Formula; Symmetry; System; Functional; δIS (Sb, rel. to InSb) [mm/s]; Quadrupole coupling eQV_zz at the Sb site [mm/s]; Sb-site Vzz [×10²¹ V/m²]; Antimony electric field gradient (EFG) asymmetry parameter
Li8Sb2Po; Immm; 121Sb Mössbauer spectrum; r2SCAN; 1.97; 1.89; -4.31; 0.83
Cs3Sb2(NO3)3F6; #15; 121Sb Mössbauer resonance; r2SCAN; -6.31; 15.27; -34.8; 0.04
Sc2SbN; #129; 121Sb Mössbauer resonance; r2SCAN; 1.12; -0.83; 1.90; 0.00
Ni2InSbO6; R3; 121Sb Mössbauer spectrum; r2SCAN; 7.20; -0.84; 1.92; 0.00
Sc3SbSe2; #15; 121Sb Mössbauer resonance; r2SCAN; 1.61; -0.57; 1.30; 0.04
Cu3SbSe4; Pmn21; 121Sb Mössbauer spectrum; r2SCAN; -1.97; -0.44; 1.01; 0.81
Au2SbSe; #8; 121Sb Mössbauer resonance; r2SCAN; -3.05; -10.52; 24.0; 0.30
SbO(PO4); #15; 121Sb Mössbauer resonance; r2SCAN; 9.22; 8.49; -19.4; 0.43
PuHgInSb; #47; 121Sb Mössbauer resonance; r2SCAN+rVV10; -0.61; -14.15; 32.3; 0.24
Na3Ba2SrBiSb2; Amm2; 121Sb Mössbauer spectrum; r2SCAN+rVV10; 1.31; -1.35; 3.09; 0.96
La5Bi4Sb; #87; 121Sb Mössbauer resonance; r2SCAN+rVV10; 1.08; -0.33; 0.76; 0.00
Ca2YSbO6; #7; 121Sb Mössbauer resonance; r2SCAN; 8.26; 1.61; -3.67; 0.50